Calculated properties

HSE06 predicts that BaCa3S4 [#65] (applied [001]–[100] shear of +4.5%) has a theoretical smallest direct gap of 3.196 eV.